Computed values

| Compound | Symmetry | Case | Functional | Result | observed |
|---|---|---|---|---|---|
| MgSb4O8 | P-1 | - | TM | optical absorption threshold at 10 per micron 2.352 eV; reflectance R at λ = 589 nm 25.18 %; n(589 nm) 3.010; extinction coefficient k at 589 nm 0.098; n(193 nm) 1.659; extinction coefficient k at 193 nm 1.363 | - |
| ordered Al₀.₂₅In₀.₅Ga₀.₂₅N | I-4, tetragonal | - | DFT (r2SCAN) | optical absorption threshold at 10 per micron 2.839 eV; reflectance R at λ = 589 nm 19.71 %; n(589 nm) 2.564; extinction coefficient k at 589 nm 0.269; n(193 nm) 2.401; extinction coefficient k at 193 nm 1.175 | - |
| zinc silicon diphosphide | Pna2₁, orthorhombic | - | hybrid DFT (HSE06) | optical absorption threshold at 10 per micron 3.474 eV; reflectance R at λ = 589 nm 26.48 %; n(589 nm) 3.120; extinction coefficient k at 589 nm 0.000; n(193 nm) 2.218; extinction coefficient k at 193 nm 2.676 | ZnSiP2 (I-42d): refractive index 3.31 (at 600 nm, in the basal plane, 300 K) |
| O3-ScNaO₂ | - | applied [0001]–[1-100] shear of +6.75% | TASK | optical absorption threshold at 10 per micron 5.980 eV; reflectance R at λ = 589 nm 8.344 %; n(589 nm) 1.812; extinction coefficient k at 589 nm 0.000; n(193 nm) 2.418; extinction coefficient k at 193 nm 1.104 | - |
| SNF | P-42₁c, tetragonal | pressurized to 1 GPa | rev-vdW-DF2 | optical absorption threshold at 10 per micron 4.044 eV; reflectance R at λ = 589 nm 12.87 %; n(589 nm) 2.119; extinction coefficient k at 589 nm 0.000; n(193 nm) 1.915; extinction coefficient k at 193 nm 0.569 | - |
| SrBaNH | P6₃mc, hexagonal | keeping the BaCaNH lattice | DFT (PBEsol) | optical absorption threshold at 10 per micron 1.973 eV; reflectance R at λ = 589 nm 34.39 %; n(589 nm) 3.621; extinction coefficient k at 589 nm 0.850; n(193 nm) 1.409; extinction coefficient k at 193 nm 1.118 | - |
| GaAgSeSO₈ | Cm, monoclinic | - | DFT (r2SCAN) | optical absorption threshold at 10 per micron 5.076 eV; reflectance R at λ = 589 nm 8.685 %; n(589 nm) 1.836; extinction coefficient k at 589 nm 0.000; n(193 nm) 1.998; extinction coefficient k at 193 nm 0.371 | - |
| bismuth(III) fluoride | P6₃/mmc, hexagonal | pressurized to 10 GPa | DFT (PBEsol) | optical absorption threshold at 10 per micron 5.499 eV; reflectance R at λ = 589 nm 12.14 %; n(589 nm) 2.070; extinction coefficient k at 589 nm 0.000; extinction coefficient k at 193 nm 1.342 | BiF3 (cubic, Fm-3m) at ambient pressure: refractive index 1.74 (at 589 nm) |
| Sr₂OTe | P4/nmm, tetragonal | pressurized to 4 GPa | DFT (r2SCAN) | optical absorption threshold at 10 per micron 3.433 eV; reflectance R at λ = 589 nm 17.20 %; n(589 nm) 2.417; extinction coefficient k at 589 nm 0.001; n(193 nm) 2.029; extinction coefficient k at 193 nm 1.764 | - |
| bismuth sesquioxide | P-42₁c, tetragonal | - | DFT (PBEsol) | optical absorption threshold at 10 per micron 2.786 eV; reflectance R at λ = 589 nm 24.91 %; n(589 nm) 2.988; extinction coefficient k at 589 nm 0.106; n(193 nm) 1.953; extinction coefficient k at 193 nm 1.856 | Bi2O3 (P21/c): refractive index 2.45 (at 589 nm) |
| Sb₂SeO₆ | Ccce, orthorhombic | - | TASK | optical absorption threshold at 10 per micron 3.526 eV; reflectance R at λ = 589 nm 16.58 %; n(589 nm) 2.374; extinction coefficient k at 589 nm 0.000; n(193 nm) 2.529; extinction coefficient k at 193 nm 1.403 | - |
| lanthanum iron oxide | P4mm, tetragonal | - | r²SCAN+rVV10 | optical absorption threshold at 10 per micron 3.227 eV; reflectance R at λ = 589 nm 21.23 %; n(589 nm) 2.659; extinction coefficient k at 589 nm 0.338; n(193 nm) 1.911; extinction coefficient k at 193 nm 0.814 | - |
| chalcopyrite CuBSe₂ | - | ε_biax = -4.5% in the (001) plane | DFT (r2SCAN) | optical absorption threshold at 10 per micron 2.661 eV; reflectance R at λ = 589 nm 30.83 %; n(589 nm) 3.497; extinction coefficient k at 589 nm 0.000; n(193 nm) 2.733; extinction coefficient k at 193 nm 1.679 | - |
| tetragonal BaTiO3 | P4mm | +1.8% shear strain between [100] and [001] | DFT (PBEsol) | optical absorption threshold at 10 per micron 2.808 eV; reflectance R at λ = 589 nm 22.40 %; n(589 nm) 2.797; extinction coefficient k at 589 nm 0.001; n(193 nm) 2.158; extinction coefficient k at 193 nm 0.731 | unstrained BaTiO3 (P4mm): refractive index 2.4 (average) |
| orthorhombic germanium(II) telluride | - | pressurized to 2 GPa | rev-vdW-DF2 | optical absorption threshold at 10 per micron 0.524 eV; reflectance R at λ = 589 nm 81.02 %; extinction coefficient k at 589 nm 6.630; n(193 nm) 1.772; extinction coefficient k at 193 nm 2.142 | GeTe (distorted rock-salt, R3m) at ambient pressure: refractive index 6 (electronic part, low-frequency (long-wavelength) limit) |
| AlKSe₂ | I4/mcm, tetragonal | - | DFT (PBEsol) | optical absorption threshold at 10 per micron 3.675 eV; reflectance R at λ = 589 nm 19.41 %; n(589 nm) 2.575; extinction coefficient k at 589 nm 0.000; n(193 nm) 1.948; extinction coefficient k at 193 nm 2.060 | - |